Task: estimate the LAK on r²SCAN geometries result for an O atom (bonded to 2 Ga and 1 Zn; 3.81 Å from the defect) at interstitial H (charge -1; as a hydroxyl; nearest metals Zn at 2.4 Å, Zn at 2.5 Å, Ga at 2.6 Å, Ga at 2.7 Å and Zn at 2.7 Å) in a-GaZnO (Ga:Zn = 1:1) (remark: such values missed their lab check; a learned potential made the glass; metals trap two of the electrons; includes a lasting rearrangement of the glass).
Answer: oxygen-17 quadrupolar coupling C_Q 4.95 MHz

Task: estimate the PBEsol ΔSCF on r²SCAN+rVV10 geometries result for a C atom (in CO; bonded to O, and to 4 Ta of the surface) of the adsorbed product of the step W(CO)5* → W(CO)4* + CO* (earlier: W(CO)6 dissociates at its bond to CO) on bare Ta(110) (coverage 0.81 per nm²) (remark: its lab check passed, but had no case like this; the product may have lower forms).
Answer: C 1s core-level binding energy relative to E_F (calibrated against one experimental peak) 284.34 eV

Task: estimate the HSE06 on r²SCAN+rVV10 geometries result for monoclinic HfO2, space group P21/c, with Si on 6.25% and Ce on 6.25% of cation sites (zero stress, one Hf28Si2Ce2O64 special quasirandom structure (SQS)) (remark: not checked against measurements).
Answer: energy of the highest filled state with respect to the polar Pca2_1 phase's, with the anions as the alignment reference -0.02 eV and CBM relative to the polar Pca21 phase's CBM, anion-aligned -0.15 eV

Q: What does r2SCAN meta-GGA give for Co_i diffusion in tetragonal rutile tin(IV) oxide (path: the lowest for long-range travel along one line, charge +3) (remark: a change of spin could lower the barrier; the supercell may bias an open shell's anisotropy; not checked against measurements)?
A: The minimum eigenvalue of ΔP_ij = P_ij(saddle) − ⟨P_ij(ground state)⟩, averaged over orientations, P being the elastic dipole tensor (positive for expansion) is 4.6 eV, the ΔP_2 (ΔP_1 ≤ ΔP_2 ≤ ΔP_3), principal values of the saddle-point elastic dipole minus the orientation-averaged ground-state dipole, positive = expansive is 5.2 eV and the maximum eigenvalue of the elastic dipole difference P_saddle − ⟨P_gs⟩, with ⟨ ⟩ the average over orientations (positive = expansive) is 5.2 eV.

Task: estimate the transition-state theory with Eckart tunneling on CCSD(T)//ωB97X-D3(BJ) result for the vapor-phase conversion of TaF5 to Ta(CH3C(O)O)F4 by protonolysis with CH3C(O)OH (byproduct HF) (remark: the same calculation in ωB97M-V missed its lab check on rates; overstated, as the saddle lies below the reactants; its basis overbinds saddles with such heavy atoms, so the barrier is probably too low).
Answer: decadic logarithm of the reaction rate constant in cm³ per molecule per second at 100 °C in the high-pressure limit -12.0, decadic logarithm of the reaction rate constant in cm³ per molecule per second at 200 °C in the high-pressure limit -12.6, decadic logarithm of the reaction rate constant in cm³ per molecule per second at 300 °C in the high-pressure limit -13.0 and decadic logarithm of the reaction rate constant in cm³ per molecule per second at 400 °C in the high-pressure limit -13.2

Q: What does ωB97X-D3(BJ) give for the product complex of the gas-phase protolysis RuHCl(CO)3 + H2 → RuH2(CO)3 + HCl (singlet)?
A: The H-Cl internuclear distance for the bond formed in going from reactants to products is 1.28 Å and the bond order (Mayer) of the H–Cl bond formed on going from reactants to products is 0.95.

Task: estimate the HSE06 ΔSCF on r²SCAN geometries result for an O atom (neighbours Ga at 1.79 Å (which has 4 O), In at 2.09 Å (6 O), In at 2.17 Å (5 O); 2.4 Å from the defect) at interstitial H (charge -1; as H on metal; nearest metals In at 1.7 Å, In at 2.1 Å, In at 2.9 Å, Ga at 3.0 Å and In at 3.6 Å) in amorphous In-Ga oxide (In:Ga = 3:1) (remark: not checked against measurements; a learned potential made the glass; usually not the lowest form at this charge; includes a lasting rearrangement of the glass; without the cell's charged background, about 0.2 eV higher per unit of positive charge).
Answer: O 1s XPS binding energy shift vs. the mean over O atoms in the defect-free film 0.17 eV

Q: What does r2SCAN meta-GGA give for Ga on Al's site next to a vacancy of O in α-Al2O3 (space group R-3c) (in its lowest form at each charge) (remark: its two charges lie on unlike sites or axes; not checked against measurements)?
A: The (2+/0) defect level above the top of the valence band is 2.40 eV, the pressure coefficient of the (+2/0) charge transition level with respect to the valence band edge is -16 meV/GPa and the rate of change with pressure of E_C − E_T for the (+2/0) level is 66 meV/GPa.